Calculated properties

adsorbed CCCHCO on Ir(100) by rev-vdW-DF2 (remark: this method missed its lab check) => formation energy taking CH₄(g), H₂O(g) and H₂(g) as reference states 4.57 eV
SiH₂CH₃ adsorbed on Si-terminated PtSi(011) (axes b < a < c) precovered with 5.1 F per nm², supercell area of 1.58 nm² by rev-vdW-DF2 (remark: this method missed its lab check on clean surfaces) => formation energy taking CH₄(g), SiH₄(g) and H₂(g) as reference states -0.22 eV, change in adsorption energy relative to the clean surface (positive = weaker binding) 0.56 eV
SiH3 adsorbed on Si-terminated tetragonal MoSi2(112) precovered with 3.6 (Cp) per nm², supercell area of 1.65 nm² by r2SCAN+rVV10//rev-vdW-DF2 (remark: the same calculation in rev-vdW-DF2 missed its lab check on clean surfaces; the layer rearranges into a higher form than its reference, and a lower one may exist; the search may have missed a lower arrangement of the layer) => ΔE_f [SiH₄(g)/H₂(g) reference] -0.40 eV
interstitial O near the interface of orthorhombic Hf0.5Zr0.5O2(100) on amorphous Al2O3, 4.7 Å into the orthorhombic Hf0.5Zr0.5O2 from interface 2, bonded to 1 Hf + 2 Zr at charge 0, bonded to 2 Hf + 2 Zr at charge -2, Fermi level at the VBM of orthorhombic Hf0.5Zr0.5O2, against O2 molecules by hybrid DFT (HSE06) (remark: one site in one model; the defect moves or rebonds away from this site; its depth differs with its charge; not checked against measurements) => E^f (q = -1) 4.48 eV, E^f (q = -2) 6.26 eV
Ni(CH2CHCH2)Cp adsorbed on Ni/Si-terminated NiSi(111) precovered with 7.8 Ni per nm², supercell area of 1.16 nm² by optB88-vdW//rev-vdW-DF2 (remark: the same calculation in rev-vdW-DF2 missed its lab check on clean surfaces) => ΔE_form vs. gas-phase CpNi(CH2CHCH2) -3.54 eV
interstitial O near the interface of SiO2 on Si3N4, 5.8 Å into the amorphous SiO2 from interface 1, bonded to 1 O + 1 Si at charge 0, bonded to 2 Si at charge -2, Fermi level at the VBM of amorphous Si3N4, against O2 molecules by HISS (remark: one site in one model; the defect moves or rebonds away from this site; its depth differs with its charge; not checked against measurements) => E^f (q = -2) 3.40 eV
O interstitial near the SiO₂/4H-SiC(112̄0) interface, 1.4 Å into the 4H-SiC from interface 1, bonded to 2 Si at charge +2, bonded to 3 Si at charge -2, Fermi level at the VBM of 4H-SiC, against O2 molecules by DFT (r2SCAN) (remark: one site in one model; includes a wider rearrangement of the stack; its rebonding leaves an atom further out short of a bond; the defect moves or rebonds away from this site; not checked against measurements) => E^f (q = +2) -1.47 eV, E^f (q = +1) -1.80 eV
N on O's site in amorphous Ga-Zn oxide (Ga:Zn = 2:1), at an O site originally bonded to Ga at 1.80 Å, Ga at 1.84 Å, Zn at 2.13 Å, Fermi level at the conduction band minimum, against ½N2 and ½O2 by DD-PBE0 (remark: a learned potential made the glass; not checked against measurements, and a related check on crystals missed; a single hole may be bound too weakly; one site in one model; includes a lasting rearrangement of the glass) => defect formation energy E^f[X^q] for q = 0 4.31 eV
SiF₃_ad on the Si-terminated (112) facet of tetragonal WSi₂ in the presence of 14.5 preadsorbed silicon atoms per nm², supercell area of 1.24 nm² by r2SCAN+rVV10//rev-vdW-DF2 (remark: the same calculation in rev-vdW-DF2 missed its lab check on clean surfaces; an adsorbed state may be short-lived; the search may have missed a lower arrangement of the layer) => formation energy taking HF(g), SiH₄(g) and H₂(g) as reference states -5.04 eV, change in adsorption energy relative to the clean surface (positive = weaker binding) -0.06 eV
H interstitial near the amorphous La₂O₃/amorphous HfO₂ interface, 3.8 Å into a-HfO₂ from interface 1, q = +1: 1 O neighbors, q = -1: 2 Hf + 2 La neighbors, E_F = E_VBM(a-La₂O₃), H₂ molecule reference by HISS (remark: one site in one model; not checked against measurements) => E^f (q = 0) 2.76 eV
CH₂C adsorbed on Al/Cu-terminated η2-CuAl(001) (axes b < c < a) by optB88-vdW//rev-vdW-DF2 (remark: the same calculation in rev-vdW-DF2 missed its lab check) => ΔE_f [CH₄(g)/H₂(g) reference] 2.65 eV
SiH3SiH2 adsorbed on Co/Si-terminated CoSi(100) precovered with 2.6 acac per nm², 1.56 nm² cell, acac: acetylacetonate by optB88-vdW//rev-vdW-DF2 (remark: the same calculation in rev-vdW-DF2 missed its lab check on clean surfaces) => ΔE_f [SiH₄(g)/H₂(g) reference] -0.64 eV
an O vacancy near the interface of Al2O3 on Ge(001), 6.0 Å into the amorphous Al2O3 from interface 1, the upper (001) face of Ge against Al2O3, at a site bonded to 3 Al, Fermi level at the VBM of Ge, against O2 molecules by DFT (r2SCAN) (remark: one site in one model; includes a wider rearrangement of the stack; not converged with the cell's size; a lower structure may be missing; not checked against measurements) => E^f (q = +2) 2.45 eV
NH2 adsorbed on Rh(211) precovered with 2.8 CH2CHCH2 per nm², 1.07 nm² cell by RPBE//rev-vdW-DF2 (remark: the same calculation in rev-vdW-DF2 missed its lab check on clean surfaces) => ΔE_f [NH₃(g)/H₂(g) reference] 0.25 eV, change in adsorption energy relative to the clean surface (positive = weaker binding) 0.77 eV
missing Al atom near the interface of an Al₂O₃ film on Al₀.₂₅Ga₀.₇₅N(0001), 6.0 Å into the Al0.25Ga0.75N from interface 1, the Ga face, (0001), of Al0.25Ga0.75N against Al2O3, at a site bonded to 4 N, Fermi level at the VBM of Al0.25Ga0.75N, against fcc Al by HISS (remark: one site in one model; the defect moves or rebonds away from this site; a hybrid's energy for a metal is a doubtful reference; not checked against measurements) => E^f (q = +4) 5.43 eV, E^f (q = +3) 6.04 eV, E^f (q = +2) 7.49 eV
an O vacancy near the interface of Al2O3 on As-terminated GaAs(001), 2.2 Å into the amorphous Al2O3 from interface 1, the upper As-terminated (001) face of GaAs against Al2O3, at a site bonded to 4 Al, Fermi level at the VBM of GaAs, against O2 molecules by DFT (r2SCAN) (remark: one site in one model; a nearby site is lower; a lower state of another sort isn't counted; includes a wider rearrangement of the stack; not converged with the cell's size; a lower structure may be missing; not checked against measurements) => E^f (q = +2) 6.16 eV
interstitial oxygen near the interface between HfO₂ and Si(001), 7.1 Å into the amorphous HfO2 from interface 2, the lower (001) face of Si against HfO2, bonded to 2 Hf + 1 O at charge 0, bonded to 3 Hf at charge -2, Fermi level at the VBM of Si, against O2 molecules by hybrid DFT (HSE06) (remark: one site in one model; includes a wider rearrangement of the stack; not converged with the cell's size; its depth differs with its charge; not checked against measurements) => E^f (q = -2) -1.14 eV
Ni(CH2CHCH2)Cp adsorbed on Si-terminated NiSi2(111) precovered with 15.6 Ni per nm², 1.15 nm² cell by rev-vdW-DF2 (remark: this method missed its lab check on clean surfaces) => ΔE_form vs. gas-phase CpNi(CH2CHCH2) -2.47 eV
SiCl3 adsorbed on Si-terminated Mo3Si(110) precovered with 8.9 C per nm², 1.35 nm² cell by r2SCAN+rVV10//rev-vdW-DF2 (remark: the same calculation in rev-vdW-DF2 missed its lab check on clean surfaces; the surface itself rearranges; an adsorbed state may be short-lived; may include a further rebuilding of the surface) => formation energy taking HCl(g), SiH₄(g) and H₂(g) as reference states -3.50 eV, change in adsorption energy relative to the clean surface (positive = weaker binding) 0.25 eV
Cl interstitial near the amorphous Al₂O₃/amorphous InGaZnO₄ interface, 0.9 Å into the amorphous InGaZnO4 from interface 1, bonded to 1 Ga + 1 Zn at charge +1, bonded to 1 Ga + 1 Zn at charge -1, Fermi level at the VBM of amorphous InGaZnO4, against Cl2 molecules by HISS (remark: one site in one model; includes a wider rearrangement of the stack; the defect moves or rebonds away from this site; not converged with the cell's size; not checked against measurements) => E^f (q = -1) 1.78 eV
missing O atom near the interface of a HfO₂ film on GaN(0001), interface 2, GaN (0001̄) (N face)/amorphous HfO₂, d = 4.7 Å into the HfO₂, site bonded to 3 Hf atoms, Fermi level at the VBM of GaN, against O₂ molecules by HISS (remark: one site in one model; not converged with the cell's size; a lower structure may be missing; not checked against measurements) => E^f (q = +2) -1.03 eV
oxygen vacancy point defect in non-crystalline SnO₂, average over sites, Fermi energy at the conduction band bottom, with respect to ½O₂ by HSE06 (relaxed in HSE06) (remark: a learned potential made the glass; not checked against measurements) => defect formation energy E^f[X^q] for q = +2 1.68 eV
V_Ga close to the coherent Al₀.₂₅Ga₀.₇₅N/GaN(0001) heterointerface, Al₀.₂₅Ga₀.₇₅N strained to GaN, 1.6 Å into the Al0.25Ga0.75N from interface 1, the Ga face, (0001), of GaN against Al0.25Ga0.75N, at a site bonded to 4 N, Fermi level at the VBM of GaN, against α-Ga by HISS (remark: one site in one model; the defect moves or rebonds away from this site; a hybrid's energy for a metal is a doubtful reference; not checked against measurements) => E^f (q = +4) 4.35 eV, E^f (q = +3) 4.78 eV, E^f (q = +2) 6.12 eV
AlH(acetylacetonate) adsorbed on Al/Ru-terminated RuAl(110), acac: acetylacetonate by r2SCAN+rVV10//rev-vdW-DF2 (remark: the same calculation in rev-vdW-DF2 missed its lab check; the slab's lower magnetic state isn't used) => formation energy w.r.t. Al(s) + CH₄(g) + H₂O(g) + H₂(g) 1.54 eV
H adatom on Al/Ni-terminated NiAl(110) with 3.2 CH₂CHCH₂ per nm² preadsorbed, supercell area of 0.94 nm² by optB88-vdW//rev-vdW-DF2 (remark: the same calculation in rev-vdW-DF2 missed its lab check on clean surfaces; the layer rearranges into a lower form than its reference) => ΔE_f (vs. H₂(g)) -0.34 eV, change in adsorption energy relative to the clean surface (positive = weaker binding) -0.09 eV
SiH₃SiH₂(ads) on TaSi₂(101̄2) (Si-term., 3.9 N(CH₃)₂/nm² preadsorbed), supercell area of 1.53 nm² by rev-vdW-DF2 (remark: this method missed its lab check on clean surfaces; the surface itself rearranges; an adsorbed state may be short-lived) => ΔE_f [SiH₄(g)/H₂(g) reference] -0.88 eV, change in adsorption energy relative to the clean surface (positive = weaker binding) 0.52 eV
CH₃O on the (0001) surface of ruthenium precovered with 5.9 CH₃ species per nm², supercell area of 1.02 nm² by rev-vdW-DF2 (remark: this method missed its lab check on clean surfaces) => formation energy taking CH₄(g), H₂O(g) and H₂(g) as reference states 0.71 eV, change in adsorption energy relative to the clean surface (positive = weaker binding) 0.37 eV
an O vacancy near the interface of amorphous Al2O3 on ZnO(11-20), 0.5 Å into the amorphous Al2O3 from interface 1, at a site bonded to 2 Al + 1 Zn, Fermi level at the VBM of ZnO, against O2 molecules by hybrid DFT (HSE06) (remark: one site in one model; not checked against measurements) => E^f (q = 0) 5.71 eV
interstitial oxygen near the interface between SiO₂ and Si(111), 0.7 Å within the Si at interface 1, 2 Si bonding partners in the 0 state and 2 Si in the -2 state, E_F = VBM(Si), O₂ molecule as reference by DFT (r2SCAN) (remark: one site in one model; not checked against measurements) => E^f (q = 0) -3.62 eV
Hf on Si's site near the interface of pseudomorphic Si0.75Ge0.25 on Si(001), 2.0 Å into the Si from interface 1, at a site bonded to 4 Si, Fermi level at the VBM of Si0.75Ge0.25, against hcp Hf and Si by hybrid DFT (HSE06) (remark: one site in one model; a hybrid's energy for a metal is a doubtful reference; not checked against measurements) => E^f (q = 0) 2.50 eV
adsorbed SiH₃SiH₂ on the silicon-terminated (111) surface of C54-phase TiSi₂ already bearing 5.9 iodine adatoms per square nanometer, supercell area of 1.36 nm² by rev-vdW-DF2 (remark: this method missed its lab check on clean surfaces; the layer rearranges into a higher form than its reference, and a lower one may exist; the layer has a lower arrangement that the search missed) => ΔE_f [SiH₄(g)/H₂(g) reference] -0.25 eV, change in adsorption energy relative to the clean surface (positive = weaker binding) 0.28 eV
chlorine interstitial (Cl_i) in amorphous In-Zn oxide with In:Zn = 2:1, where at charge -1 it settles as chloride, Cl forming a 2.23 Å bond to Zn and a 2.79 Å bond to In, Fermi level at the bottom of the conduction band, ½Cl₂ as the reference state by HSE06 (relaxed in HSE06) (remark: a learned potential made the glass; not checked against measurements; one site in one model) => defect formation energy E^f[X^q] for q = -1 -0.45 eV